Relaxed structures from a DFT study of an adlayer of atomic O on Si/Ti-terminated Ti5Si3(0001)

They can include metastable forms and reference structures, such as a clean host or a free molecule. Learned potentials proposed many of the starting structures, and made any amorphous part.

A slab (OSi36Ti54, net moment 3.1 μB), relaxed in rev-vdW-DF2 with the first 48 atoms held:
91
Lattice="12.894 0 0 -6.447 11.1665 0 0 0 22.5" pbc="T T F"
Si 6.447 0.807 6
Si 2.525 1.458 6
Si 10.369 1.458 6
Ti 0 1.858 6
Ti 4.838 2.793 6
Ti 8.056 2.793 6
Si 0 4.529 6
Si 3.922 5.18 6
Si 8.972 5.18 6
Ti 6.447 5.58 6
Ti -1.609 6.515 6
Ti 1.609 6.515 6
Si 6.447 8.251 6
Si -2.525 8.902 6
Si 2.525 8.902 6
Ti 0 9.303 6
Ti -4.838 10.237 6
Ti 4.838 10.237 6
Ti 4.298 0 7.276
Ti 8.596 0 7.276
Ti -2.149 3.722 7.276
Ti 2.149 3.722 7.276
Ti -4.298 7.444 7.276
Ti 4.298 7.444 7.276
Ti 1.609 0.929 8.552
Ti 11.285 0.929 8.552
Ti 6.447 1.864 8.552
Si 3.922 2.264 8.552
Si 8.972 2.264 8.552
Si 0 2.915 8.552
Ti 4.838 4.651 8.552
Ti 8.056 4.651 8.552
Ti 0 5.586 8.552
Si -2.525 5.987 8.552
Si 2.525 5.987 8.552
Si 6.447 6.637 8.552
Ti -1.609 8.373 8.552
Ti 1.609 8.373 8.552
Ti 6.447 9.308 8.552
Si -3.922 9.709 8.552
Si 3.922 9.709 8.552
Si 0 10.36 8.552
Ti 4.298 0 9.829
Ti 8.596 0 9.829
Ti -2.149 3.722 9.829
Ti 2.149 3.722 9.829
Ti -4.298 7.444 9.829
Ti 4.298 7.444 9.829
Ti 0 1.818 11.041
Ti -4.872 10.257 11.041
Ti 4.872 10.258 11.041
Si 6.447 0.787 11.068
Si 2.558 1.477 11.135
Si 10.334 1.478 11.136
Ti 4.869 2.812 11.082
Ti 8.024 2.812 11.082
Si 0 4.477 11.133
Si 3.904 5.191 11.068
Si 8.989 5.19 11.068
Ti 6.446 5.544 11.082
Ti -1.587 6.528 11.085
Ti 1.587 6.528 11.084
Si 6.447 8.213 11.135
Si -2.57 8.928 11.133
Si 2.57 8.928 11.133
Ti 0 9.277 11.085
Ti 4.362 0.04 12.532
Ti 8.531 0.038 12.531
Ti 2.215 3.757 12.531
Ti 10.68 3.759 12.532
Ti 4.301 7.37 12.531
Ti 8.594 7.369 12.532
Ti 1.492 0.862 13.511
Ti 11.401 0.862 13.511
Ti 6.447 1.844 13.471
Si 0 3.011 13.487
Ti 4.822 4.66 13.47
Ti 8.074 4.661 13.471
Ti 0.001 5.63 13.48
Ti -1.572 8.352 13.482
Ti 1.571 8.351 13.48
Ti 6.446 9.444 13.511
Si -3.838 9.66 13.486
Si 3.839 9.661 13.487
Si 3.951 2.281 13.687
Si 8.944 2.28 13.683
Si -2.488 6.008 13.733
Si 2.489 6.007 13.73
Si 6.447 6.605 13.687
Si 0 10.317 13.733
O 0.001 -0.001 14.383

A slab (OSi36Ti54, net moment 3 μB), relaxed in rev-vdW-DF2 with the first 48 atoms held:
91
Lattice="12.894 0 0 -6.447 11.1665 0 0 0 22.5" pbc="T T F"
Si 6.447 0.807 6
Si 2.525 1.458 6
Si 10.369 1.458 6
Ti 0 1.858 6
Ti 4.838 2.793 6
Ti 8.056 2.793 6
Si 0 4.529 6
Si 3.922 5.18 6
Si 8.972 5.18 6
Ti 6.447 5.58 6
Ti -1.609 6.515 6
Ti 1.609 6.515 6
Si 6.447 8.251 6
Si -2.525 8.902 6
Si 2.525 8.902 6
Ti 0 9.303 6
Ti -4.838 10.237 6
Ti 4.838 10.237 6
Ti 4.298 0 7.276
Ti 8.596 0 7.276
Ti -2.149 3.722 7.276
Ti 2.149 3.722 7.276
Ti -4.298 7.444 7.276
Ti 4.298 7.444 7.276
Ti 1.609 0.929 8.552
Ti 11.285 0.929 8.552
Ti 6.447 1.864 8.552
Si 3.922 2.264 8.552
Si 8.972 2.264 8.552
Si 0 2.915 8.552
Ti 4.838 4.651 8.552
Ti 8.056 4.651 8.552
Ti 0 5.586 8.552
Si -2.525 5.987 8.552
Si 2.525 5.987 8.552
Si 6.447 6.637 8.552
Ti -1.609 8.373 8.552
Ti 1.609 8.373 8.552
Ti 6.447 9.308 8.552
Si -3.922 9.709 8.552
Si 3.922 9.709 8.552
Si 0 10.36 8.552
Ti 4.298 0 9.829
Ti 8.596 0 9.829
Ti -2.149 3.722 9.829
Ti 2.149 3.722 9.829
Ti -4.298 7.444 9.829
Ti 4.298 7.444 9.829
Ti 0 1.819 11.042
Ti -4.873 10.259 11.04
Ti 4.873 10.259 11.04
Si 6.447 0.788 11.067
Si 2.559 1.477 11.134
Si 10.335 1.477 11.133
Ti 4.869 2.813 11.082
Ti 8.025 2.813 11.083
Si 0 4.478 11.133
Si 3.903 5.191 11.069
Si 8.991 5.191 11.069
Ti 6.447 5.545 11.084
Ti -1.586 6.529 11.083
Ti 1.587 6.53 11.083
Si 6.447 8.213 11.135
Si -2.57 8.929 11.134
Si 2.57 8.929 11.134
Ti 0 9.278 11.086
Ti 4.363 0.042 12.533
Ti 8.53 0.042 12.532
Ti 2.213 3.755 12.531
Ti 10.681 3.756 12.531
Ti 4.301 7.37 12.532
Ti 8.593 7.369 12.532
Ti 1.495 0.861 13.51
Ti 11.399 0.861 13.509
Ti 6.447 1.844 13.469
Si 0 3.013 13.49
Ti 4.82 4.662 13.472
Ti 8.075 4.663 13.472
Ti 0.001 5.631 13.48
Ti -1.572 8.352 13.482
Ti 1.572 8.352 13.481
Ti 6.447 9.447 13.51
Si -3.839 9.662 13.485
Si 3.838 9.662 13.485
Si 3.952 2.282 13.688
Si 8.942 2.283 13.688
Si -2.488 6.008 13.729
Si 2.488 6.007 13.729
Si 6.447 6.604 13.688
Si 0 10.318 13.735
O 0 0.005 14.381

A slab (O3Si36Ti54, net moment 1.2 μB), relaxed in rev-vdW-DF2 with the first 48 atoms held:
93
Lattice="12.894 0 0 -6.447 11.1665 0 0 0 22.5" pbc="T T F"
Si 6.447 0.807 6
Si 2.525 1.458 6
Si 10.369 1.458 6
Ti 0 1.858 6
Ti 4.838 2.793 6
Ti 8.056 2.793 6
Si 0 4.529 6
Si 3.922 5.18 6
Si 8.972 5.18 6
Ti 6.447 5.58 6
Ti -1.609 6.515 6
Ti 1.609 6.515 6
Si 6.447 8.251 6
Si -2.525 8.902 6
Si 2.525 8.902 6
Ti 0 9.303 6
Ti -4.838 10.237 6
Ti 4.838 10.237 6
Ti 4.298 0 7.276
Ti 8.596 0 7.276
Ti -2.149 3.722 7.276
Ti 2.149 3.722 7.276
Ti -4.298 7.444 7.276
Ti 4.298 7.444 7.276
Ti 1.609 0.929 8.552
Ti 11.285 0.929 8.552
Ti 6.447 1.864 8.552
Si 3.922 2.264 8.552
Si 8.972 2.264 8.552
Si 0 2.915 8.552
Ti 4.838 4.651 8.552
Ti 8.056 4.651 8.552
Ti 0 5.586 8.552
Si -2.525 5.987 8.552
Si 2.525 5.987 8.552
Si 6.447 6.637 8.552
Ti -1.609 8.373 8.552
Ti 1.609 8.373 8.552
Ti 6.447 9.308 8.552
Si -3.922 9.709 8.552
Si 3.922 9.709 8.552
Si 0 10.36 8.552
Ti 4.298 0 9.829
Ti 8.596 0 9.829
Ti -2.149 3.722 9.829
Ti 2.149 3.722 9.829
Ti -4.298 7.444 9.829
Ti 4.298 7.444 9.829
Si 6.447 0.771 11.141
Si 2.556 1.476 11.141
Si 10.336 1.476 11.144
Ti -0.001 1.831 11.064
Ti 4.861 2.807 11.065
Ti 8.033 2.806 11.064
Si 0 4.492 11.142
Si 3.89 5.199 11.144
Si 9.002 5.198 11.14
Ti 6.446 5.554 11.065
Ti -1.587 6.529 11.064
Ti 1.586 6.528 11.063
Si 6.447 8.216 11.141
Si -2.558 8.921 11.144
Si 2.555 8.92 11.14
Ti -0.001 9.276 11.063
Ti -4.861 10.251 11.064
Ti 4.86 10.251 11.065
Ti 4.298 0.001 12.499
Ti -2.15 3.724 12.499
Ti 2.148 3.721 12.499
Ti 4.298 7.447 12.498
Ti 8.595 7.442 12.499
Ti 2.148 11.164 12.498
Ti 1.486 0.858 13.544
Ti 11.408 0.856 13.546
Ti 6.446 2.005 13.545
Si 9.042 2.223 13.546
Si -0.001 2.996 13.55
Ti 4.962 4.58 13.545
Ti 7.932 4.581 13.543
Ti -0.001 5.729 13.544
Si -2.594 5.947 13.55
Si 2.597 5.945 13.544
Ti -1.485 8.3 13.546
Ti 1.486 8.303 13.544
Ti 6.446 9.45 13.545
Si -3.85 9.667 13.546
Si -0.001 10.44 13.549
Si 3.853 2.225 13.551
Si 6.446 6.717 13.551
Si 3.853 9.669 13.553
O 0.003 -0.001 14.43
O 6.449 3.72 14.43
O 0.005 7.444 14.429

A slab (O3Si36Ti54, net moment 1 μB), relaxed in rev-vdW-DF2 with the first 48 atoms held:
93
Lattice="12.894 0 0 -6.447 11.1665 0 0 0 22.5" pbc="T T F"
Si 6.447 0.807 6
Si 2.525 1.458 6
Si 10.369 1.458 6
Ti 0 1.858 6
Ti 4.838 2.793 6
Ti 8.056 2.793 6
Si 0 4.529 6
Si 3.922 5.18 6
Si 8.972 5.18 6
Ti 6.447 5.58 6
Ti -1.609 6.515 6
Ti 1.609 6.515 6
Si 6.447 8.251 6
Si -2.525 8.902 6
Si 2.525 8.902 6
Ti 0 9.303 6
Ti -4.838 10.237 6
Ti 4.838 10.237 6
Ti 4.298 0 7.276
Ti 8.596 0 7.276
Ti -2.149 3.722 7.276
Ti 2.149 3.722 7.276
Ti -4.298 7.444 7.276
Ti 4.298 7.444 7.276
Ti 1.609 0.929 8.552
Ti 11.285 0.929 8.552
Ti 6.447 1.864 8.552
Si 3.922 2.264 8.552
Si 8.972 2.264 8.552
Si 0 2.915 8.552
Ti 4.838 4.651 8.552
Ti 8.056 4.651 8.552
Ti 0 5.586 8.552
Si -2.525 5.987 8.552
Si 2.525 5.987 8.552
Si 6.447 6.637 8.552
Ti -1.609 8.373 8.552
Ti 1.609 8.373 8.552
Ti 6.447 9.308 8.552
Si -3.922 9.709 8.552
Si 3.922 9.709 8.552
Si 0 10.36 8.552
Ti 4.298 0 9.829
Ti 8.596 0 9.829
Ti -2.149 3.722 9.829
Ti 2.149 3.722 9.829
Ti -4.298 7.444 9.829
Ti 4.298 7.444 9.829
Ti 6.447 5.543 11.045
Si 2.563 1.471 11.101
Si 10.331 1.471 11.101
Ti 0 1.84 11.073
Ti 4.867 2.81 11.059
Ti 8.028 2.81 11.059
Si 0 4.508 11.136
Ti -1.58 6.537 11.053
Ti 1.58 6.537 11.053
Si 6.447 8.207 11.108
Si -2.54 8.913 11.089
Si 2.54 8.913 11.09
Ti -0.001 9.272 11.056
Ti -4.862 10.245 11.081
Ti 4.863 10.246 11.081
Si 6.447 0.755 11.177
Si 3.876 5.21 11.171
Si 9.018 5.211 11.171
Ti -2.12 3.682 12.506
Ti 2.12 3.682 12.506
Ti -4.279 7.533 12.512
Ti 4.28 7.533 12.512
Ti -2.196 11.108 12.512
Ti 2.195 11.109 12.512
Ti 1.574 0.953 13.534
Ti 11.319 0.953 13.534
Ti 6.447 2.014 13.546
Si 3.874 2.209 13.54
Si 9.021 2.209 13.541
Ti 4.957 4.58 13.53
Ti 7.938 4.581 13.53
Si -2.61 5.939 13.499
Si 2.61 5.939 13.5
Si 6.447 6.718 13.505
Ti -1.491 8.305 13.509
Ti 1.49 8.303 13.509
Ti 6.447 9.306 13.5
Si 0 10.462 13.517
Si 0 3.003 13.641
Ti 0 5.729 13.558
Si -3.96 9.753 13.725
Si 3.96 9.753 13.723
O 6.447 3.732 14.42
O 0 7.464 14.399
O 0 1.362 14.587

A slab (O9Si36Ti54, net moment 1.3 μB), relaxed in rev-vdW-DF2 with the first 48 atoms held:
99
Lattice="12.894 0 0 -6.447 11.1665 0 0 0 22.5" pbc="T T F"
Si 6.447 0.807 6
Si 2.525 1.458 6
Si 10.369 1.458 6
Ti 0 1.858 6
Ti 4.838 2.793 6
Ti 8.056 2.793 6
Si 0 4.529 6
Si 3.922 5.18 6
Si 8.972 5.18 6
Ti 6.447 5.58 6
Ti -1.609 6.515 6
Ti 1.609 6.515 6
Si 6.447 8.251 6
Si -2.525 8.902 6
Si 2.525 8.902 6
Ti 0 9.303 6
Ti -4.838 10.237 6
Ti 4.838 10.237 6
Ti 4.298 0 7.276
Ti 8.596 0 7.276
Ti -2.149 3.722 7.276
Ti 2.149 3.722 7.276
Ti -4.298 7.444 7.276
Ti 4.298 7.444 7.276
Ti 1.609 0.929 8.552
Ti 11.285 0.929 8.552
Ti 6.447 1.864 8.552
Si 3.922 2.264 8.552
Si 8.972 2.264 8.552
Si 0 2.915 8.552
Ti 4.838 4.651 8.552
Ti 8.056 4.651 8.552
Ti 0 5.586 8.552
Si -2.525 5.987 8.552
Si 2.525 5.987 8.552
Si 6.447 6.637 8.552
Ti -1.609 8.373 8.552
Ti 1.609 8.373 8.552
Ti 6.447 9.308 8.552
Si -3.922 9.709 8.552
Si 3.922 9.709 8.552
Si 0 10.36 8.552
Ti 4.298 0 9.829
Ti 8.596 0 9.829
Ti -2.149 3.722 9.829
Ti 2.149 3.722 9.829
Ti -4.298 7.444 9.829
Ti 4.298 7.444 9.829
Ti 4.911 2.837 11.041
Ti 8.009 2.828 11.026
Ti 6.453 5.521 11.025
Si 2.576 8.931 11.027
Si 6.458 0.737 11.085
Si 10.281 1.489 11.097
Ti 0 1.781 11.068
Si 0.004 4.44 11.103
Si 3.865 5.227 11.089
Si 9.043 5.221 11.1
Ti 1.571 6.535 11.107
Ti -1.545 6.552 11.059
Si 6.43 8.159 11.097
Si -2.599 8.95 11.102
Ti 0 9.26 11.108
Ti -4.905 10.276 11.069
Ti 4.892 10.268 11.069
Si 2.63 1.519 11.185
O 6.467 3.734 12.111
O 0.013 7.451 12.298
O 6.437 11.161 12.295
Ti 10.738 3.694 12.464
Ti 4.207 7.481 12.488
Ti 8.572 7.454 12.464
Ti 2.131 11.069 12.488
Ti 2.184 3.876 12.579
Ti -1.995 11.122 12.579
Si 3.696 2.134 13.405
Ti 1.58 8.357 13.404
Ti 1.482 0.856 13.526
Ti 11.382 0.928 13.491
Ti 7.871 4.546 13.499
Ti -0.129 5.712 13.478
Ti -1.563 8.196 13.479
Ti 6.495 9.395 13.492
Ti 6.428 2.029 13.575
Si 9.048 2.162 13.553
Si 0.006 3.081 13.604
Ti 4.965 4.56 13.576
Si -2.727 5.868 13.593
Si 6.397 6.758 13.553
Si -3.775 9.632 13.604
Si 3.95 9.726 13.691
Si 2.392 6.14 13.892
Si 0.062 10.163 13.899
O 5.744 0.433 14.36
O 3.243 4.757 14.365
O 6.394 3.696 14.546
O -0.049 1.621 14.617
O -1.459 6.6 14.639
O -5.066 10.314 14.618

A slab (O9Si36Ti54, net moment 1.2 μB), relaxed in rev-vdW-DF2 with the first 48 atoms held:
99
Lattice="12.894 0 0 -6.447 11.1665 0 0 0 22.5" pbc="T T F"
Si 6.447 0.807 6
Si 2.525 1.458 6
Si 10.369 1.458 6
Ti 0 1.858 6
Ti 4.838 2.793 6
Ti 8.056 2.793 6
Si 0 4.529 6
Si 3.922 5.18 6
Si 8.972 5.18 6
Ti 6.447 5.58 6
Ti -1.609 6.515 6
Ti 1.609 6.515 6
Si 6.447 8.251 6
Si -2.525 8.902 6
Si 2.525 8.902 6
Ti 0 9.303 6
Ti -4.838 10.237 6
Ti 4.838 10.237 6
Ti 4.298 0 7.276
Ti 8.596 0 7.276
Ti -2.149 3.722 7.276
Ti 2.149 3.722 7.276
Ti -4.298 7.444 7.276
Ti 4.298 7.444 7.276
Ti 1.609 0.929 8.552
Ti 11.285 0.929 8.552
Ti 6.447 1.864 8.552
Si 3.922 2.264 8.552
Si 8.972 2.264 8.552
Si 0 2.915 8.552
Ti 4.838 4.651 8.552
Ti 8.056 4.651 8.552
Ti 0 5.586 8.552
Si -2.525 5.987 8.552
Si 2.525 5.987 8.552
Si 6.447 6.637 8.552
Ti -1.609 8.373 8.552
Ti 1.609 8.373 8.552
Ti 6.447 9.308 8.552
Si -3.922 9.709 8.552
Si 3.922 9.709 8.552
Si 0 10.36 8.552
Ti 4.298 0 9.829
Ti 8.596 0 9.829
Ti -2.149 3.722 9.829
Ti 2.149 3.722 9.829
Ti -4.298 7.444 9.829
Ti 4.298 7.444 9.829
Ti 4.905 2.829 11.043
Ti 8.011 2.833 11.029
Ti 6.447 5.516 11.035
Si 6.454 0.742 11.092
Si 10.284 1.493 11.096
Ti 0.004 1.791 11.079
Si -0.023 4.46 11.052
Si 3.853 5.218 11.102
Si 9.048 5.222 11.094
Ti 1.568 6.537 11.105
Ti -1.539 6.566 11.058
Si 6.433 8.144 11.137
Si 2.617 8.93 11.086
Si -2.577 8.978 11.094
Ti 0.017 9.274 11.108
Ti -4.9 10.276 11.074
Ti 4.905 10.28 11.053
Si 2.627 1.507 11.158
O 6.46 3.725 12.118
O 0.001 0.006 12.3
O -0.003 7.423 12.297
Ti 2.056 3.784 12.435
Ti -4.223 7.485 12.432
Ti -2.129 3.709 12.476
Ti 2.128 11.107 12.478
Ti 4.424 0.045 12.623
Ti 4.237 7.359 12.632
Ti 1.527 8.334 13.397
Ti 1.502 0.872 13.528
Ti 11.357 0.883 13.489
Si 3.675 2.3 13.497
Ti 7.876 4.553 13.497
Ti -0.114 5.657 13.507
Si 6.561 6.82 13.474
Ti -1.551 8.208 13.482
Ti 6.5 9.4 13.495
Ti 6.419 2.064 13.581
Si 9.054 2.179 13.559
Si -0.021 3.009 13.646
Ti 4.963 4.608 13.578
Si -2.7 5.872 13.615
Si -3.76 9.662 13.617
Si 3.903 9.671 13.646
Si 2.334 5.951 13.798
Si 0.067 10.2 13.845
O 5.714 0.449 14.335
O 3.947 6.023 14.358
O -0.078 1.55 14.636
O 6.408 3.745 14.553
O -1.426 6.626 14.643
O -5.072 10.302 14.624

A slab (O12Si36Ti54, net moment 1 μB), relaxed in rev-vdW-DF2 with the first 48 atoms held:
102
Lattice="12.894 0 0 -6.447 11.1665 0 0 0 22.5" pbc="T T F"
Si 6.447 0.807 6
Si 2.525 1.458 6
Si 10.369 1.458 6
Ti 0 1.858 6
Ti 4.838 2.793 6
Ti 8.056 2.793 6
Si 0 4.529 6
Si 3.922 5.18 6
Si 8.972 5.18 6
Ti 6.447 5.58 6
Ti -1.609 6.515 6
Ti 1.609 6.515 6
Si 6.447 8.251 6
Si -2.525 8.902 6
Si 2.525 8.902 6
Ti 0 9.303 6
Ti -4.838 10.237 6
Ti 4.838 10.237 6
Ti 4.298 0 7.276
Ti 8.596 0 7.276
Ti -2.149 3.722 7.276
Ti 2.149 3.722 7.276
Ti -4.298 7.444 7.276
Ti 4.298 7.444 7.276
Ti 1.609 0.929 8.552
Ti 11.285 0.929 8.552
Ti 6.447 1.864 8.552
Si 3.922 2.264 8.552
Si 8.972 2.264 8.552
Si 0 2.915 8.552
Ti 4.838 4.651 8.552
Ti 8.056 4.651 8.552
Ti 0 5.586 8.552
Si -2.525 5.987 8.552
Si 2.525 5.987 8.552
Si 6.447 6.637 8.552
Ti -1.609 8.373 8.552
Ti 1.609 8.373 8.552
Ti 6.447 9.308 8.552
Si -3.922 9.709 8.552
Si 3.922 9.709 8.552
Si 0 10.36 8.552
Ti 4.298 0 9.829
Ti 8.596 0 9.829
Ti -2.149 3.722 9.829
Ti 2.149 3.722 9.829
Ti -4.298 7.444 9.829
Ti 4.298 7.444 9.829
Ti -1.542 6.563 11.049
Si 6.447 0.721 11.081
Si 2.612 1.479 11.082
Si 10.309 1.495 11.071
Ti 0.012 1.794 11.076
Ti 4.906 2.826 11.101
Ti 7.996 2.822 11.063
Si -0.015 4.457 11.057
Si 3.84 5.235 11.123
Si 9.041 5.217 11.082
Ti 6.434 5.517 11.084
Ti 1.552 6.534 11.099
Si 6.427 8.169 11.099
Si 2.596 8.927 11.078
Si -2.586 8.969 11.084
Ti 0.002 9.248 11.071
Ti -4.895 10.269 11.069
Ti 4.868 10.262 11.108
O 0.016 0.023 12.297
O 6.435 3.695 12.317
O -0.005 7.427 12.267
Ti 2.082 3.685 12.398
Ti -4.261 7.488 12.418
Ti 2.149 11.143 12.428
Ti -2.124 3.697 12.469
Ti 4.373 0.03 12.583
Ti 4.209 7.462 12.708
Ti 1.524 8.294 13.441
Ti 1.502 0.871 13.528
Ti 11.413 0.952 13.489
Ti 7.937 4.581 13.495
Ti -0.112 5.701 13.498
Ti -1.527 8.215 13.469
Ti 6.555 9.44 13.47
Ti 6.466 1.901 13.582
Si 9.072 2.183 13.581
Si 3.717 2.281 13.585
Ti 4.895 4.611 13.582
Si -2.701 5.89 13.587
Si 6.537 6.813 13.564
Si -3.751 9.643 13.63
Si -0.001 3.053 13.657
Si 2.371 5.768 13.682
Si 0.132 10.291 13.736
Si 4.026 9.866 13.783
O 5.536 0.363 14.292
O 3.932 6.102 14.283
O 3.19 8.494 14.329
O 4.967 2.93 14.596
O 7.845 2.895 14.613
O 6.492 5.419 14.594
O -1.448 6.629 14.641
O -5.027 10.32 14.639
O -0.01 1.608 14.655

A slab (O12Si36Ti54, net moment 1.1 μB), relaxed in rev-vdW-DF2 with the first 48 atoms held:
102
Lattice="12.894 0 0 -6.447 11.1665 0 0 0 22.5" pbc="T T F"
Si 6.447 0.807 6
Si 2.525 1.458 6
Si 10.369 1.458 6
Ti 0 1.858 6
Ti 4.838 2.793 6
Ti 8.056 2.793 6
Si 0 4.529 6
Si 3.922 5.18 6
Si 8.972 5.18 6
Ti 6.447 5.58 6
Ti -1.609 6.515 6
Ti 1.609 6.515 6
Si 6.447 8.251 6
Si -2.525 8.902 6
Si 2.525 8.902 6
Ti 0 9.303 6
Ti -4.838 10.237 6
Ti 4.838 10.237 6
Ti 4.298 0 7.276
Ti 8.596 0 7.276
Ti -2.149 3.722 7.276
Ti 2.149 3.722 7.276
Ti -4.298 7.444 7.276
Ti 4.298 7.444 7.276
Ti 1.609 0.929 8.552
Ti 11.285 0.929 8.552
Ti 6.447 1.864 8.552
Si 3.922 2.264 8.552
Si 8.972 2.264 8.552
Si 0 2.915 8.552
Ti 4.838 4.651 8.552
Ti 8.056 4.651 8.552
Ti 0 5.586 8.552
Si -2.525 5.987 8.552
Si 2.525 5.987 8.552
Si 6.447 6.637 8.552
Ti -1.609 8.373 8.552
Ti 1.609 8.373 8.552
Ti 6.447 9.308 8.552
Si -3.922 9.709 8.552
Si 3.922 9.709 8.552
Si 0 10.36 8.552
Ti 4.298 0 9.829
Ti 8.596 0 9.829
Ti -2.149 3.722 9.829
Ti 2.149 3.722 9.829
Ti -4.298 7.444 9.829
Ti 4.298 7.444 9.829
Ti 4.891 10.28 11.045
Si 6.447 0.719 11.098
Si 2.596 1.477 11.093
Si 10.298 1.505 11.103
Ti 0.005 1.812 11.118
Ti 4.9 2.82 11.106
Ti 7.993 2.823 11.068
Si -0.016 4.465 11.075
Si 3.848 5.226 11.088
Si 9.043 5.21 11.089
Ti 6.435 5.515 11.098
Ti 1.557 6.546 11.083
Ti -1.542 6.567 11.061
Si 6.416 8.175 11.064
Si 2.614 8.933 11.073
Si -2.582 8.974 11.075
Ti 0.017 9.256 11.083
Ti -4.901 10.269 11.076
O 6.42 3.709 12.327
O 0.005 7.43 12.281
O -6.433 11.147 12.291
Ti 2.1 3.74 12.405
Ti -4.312 7.525 12.375
Ti 2.157 11.128 12.462
Ti 4.327 0.03 12.598
Ti -2.096 3.727 12.571
Ti 4.267 7.399 12.594
Ti 1.522 8.321 13.39
Ti 1.551 0.756 13.524
Ti 11.401 0.813 13.483
Ti 7.939 4.571 13.502
Ti -0.125 5.704 13.527
Si -2.784 5.983 13.536
Ti -1.523 8.248 13.454
Ti 6.477 9.389 13.468
Ti 6.46 1.913 13.589
Si 9.088 2.166 13.595
Si 3.714 2.297 13.584
Ti 4.856 4.649 13.603
Si 6.55 6.784 13.573
Si 0.16 2.929 13.714
Si 2.373 5.864 13.706
Si -3.779 9.607 13.659
Si 3.883 9.666 13.655
Si 0.113 10.304 13.73
O 5.526 0.38 14.293
O -0.922 4.065 14.279
O 3.949 6.21 14.294
O 4.957 2.945 14.597
O 7.845 2.888 14.617
O 6.493 5.405 14.612
O -1.553 6.666 14.604
O -0.089 1.532 14.653
O -5.093 10.255 14.65

A slab (O12Si36Ti54, net moment 0.9 μB), relaxed in rev-vdW-DF2 with the first 48 atoms held:
102
Lattice="12.894 0 0 -6.447 11.1665 0 0 0 22.5" pbc="T T F"
Si 6.447 0.807 6
Si 2.525 1.458 6
Si 10.369 1.458 6
Ti 0 1.858 6
Ti 4.838 2.793 6
Ti 8.056 2.793 6
Si 0 4.529 6
Si 3.922 5.18 6
Si 8.972 5.18 6
Ti 6.447 5.58 6
Ti -1.609 6.515 6
Ti 1.609 6.515 6
Si 6.447 8.251 6
Si -2.525 8.902 6
Si 2.525 8.902 6
Ti 0 9.303 6
Ti -4.838 10.237 6
Ti 4.838 10.237 6
Ti 4.298 0 7.276
Ti 8.596 0 7.276
Ti -2.149 3.722 7.276
Ti 2.149 3.722 7.276
Ti -4.298 7.444 7.276
Ti 4.298 7.444 7.276
Ti 1.609 0.929 8.552
Ti 11.285 0.929 8.552
Ti 6.447 1.864 8.552
Si 3.922 2.264 8.552
Si 8.972 2.264 8.552
Si 0 2.915 8.552
Ti 4.838 4.651 8.552
Ti 8.056 4.651 8.552
Ti 0 5.586 8.552
Si -2.525 5.987 8.552
Si 2.525 5.987 8.552
Si 6.447 6.637 8.552
Ti -1.609 8.373 8.552
Ti 1.609 8.373 8.552
Ti 6.447 9.308 8.552
Si -3.922 9.709 8.552
Si 3.922 9.709 8.552
Si 0 10.36 8.552
Ti 4.298 0 9.829
Ti 8.596 0 9.829
Ti -2.149 3.722 9.829
Ti 2.149 3.722 9.829
Ti -4.298 7.444 9.829
Ti 4.298 7.444 9.829
Ti -1.554 6.574 11.027
Si 6.444 0.727 11.061
Si 2.645 1.484 11.113
Si 10.318 1.509 11.098
Ti 0.029 1.808 11.116
Ti 4.923 2.829 11.057
Ti 8.012 2.833 11.06
Si -0.028 4.471 11.066
Si 3.861 5.224 11.097
Si 9.07 5.226 11.118
Ti 6.455 5.515 11.069
Ti 1.558 6.545 11.119
Si 6.414 8.169 11.088
Si 2.602 8.931 11.105
Si -2.584 8.97 11.069
Ti 0.009 9.239 11.075
Ti -4.892 10.281 11.064
Ti 4.867 10.266 11.087
O 0.058 0.011 12.291
O 6.476 3.688 12.29
O -0.011 7.422 12.256
Ti 8.569 0.008 12.413
Ti 2.076 3.696 12.371
Ti -4.322 7.533 12.399
Ti -2.067 3.72 12.581
Ti -2.051 11.16 12.6
Ti 4.2 7.4 12.708
Ti -1.558 8.263 13.374
Ti 1.622 0.795 13.523
Ti 11.441 0.873 13.476
Si 3.79 2.308 13.521
Ti 4.968 4.585 13.481
Ti 7.966 4.562 13.49
Ti -0.205 5.72 13.541
Si -2.763 6.011 13.511
Ti 6.557 9.417 13.466
Ti 6.509 1.851 13.555
Si 9.118 2.18 13.585
Si 6.539 6.786 13.587
Ti 1.469 8.209 13.551
Si 2.409 5.674 13.707
Si -3.742 9.631 13.654
Si 4.013 9.843 13.708
Si 0.199 2.939 13.761
Si 0.144 10.248 13.777
O -0.867 4.085 14.343
O 3.935 6.04 14.279
O 3.214 8.484 14.284
O 5.623 0.368 14.368
O 7.815 2.848 14.603
O 6.478 5.348 14.58
O 1.256 6.525 14.649
O -0.014 1.521 14.663
O -5.045 10.288 14.652
